{"formula": "4H-carborundum", "case": "carbon-site fluorine, in its lowest form at each charge", "xc": "HSE06", "remark": "its two charges lie on unlike sites or axes; not checked against measurements", "CTL (+3/+1) referenced to the valence band edge, cell volume changed hydrostatically by -1.5% [eV]": 1.053, "CTL (+3/+1) referenced to the valence band edge, cell volume changed hydrostatically by +1.5% [eV]": 1.063, "CTL (+3/+1) referenced to the valence band edge, -2% in-plane biaxial strain on (001) [eV]": 0.892, "CTL (+3/+1) referenced to the valence band edge, +2% in-plane biaxial strain on (001) [eV]": 1.017, "(+3/+1) charge transition level above the VBM at -1% strain under uniaxial stress along [100], most favorable defect orientation [eV]": 0.920, "(+3/+1) charge transition level above the VBM at +1% strain under uniaxial stress along [100], most favorable defect orientation [eV]": 1.011}